Calculated properties

rev-vdW-DF2 predicts that adsorbed H atom on the Ru/Si-terminated RuSi(110) surface (CsCl-type lattice) pre-dosed with 6.2 P per nm² (0.97 nm² cell) has a nearest-neighbour H_ads–Ru_surf distance of 1.63 Å.